{"formula": "amorphous SiO₂ surface bearing 4.1 Si-CH₃ groups per square nanometer", "case": "etch step (*O)3Si(CH3) + HF(g) + HF(g) → (*O)2SiF(CH3) + *OH + HF(g) (HF breaking the Si-O back bond, with a second HF as the proton's relay), four-coordinate Si site, Si-O = 1.62/1.64/1.67 Å and Si-C = 1.85 Å in the initial state, 1.62 Å bond dissociates, 1.45 nm² periodic cell", "xc": "HSE06-D3(BJ)//r2SCAN+rVV10 with a ωB97M-V cluster correction", "remark": "not checked against measurements; one patch of a glass that a learned potential made; one site of one small amorphous model", "energy of co-adsorption of both molecules prior to reaction (exothermic negative) [eV]": -0.82}